First-principles data

## SrSe2 (I4/mmm)
DFT-LDA results
mean atomic volume: 27.0 Å3/atom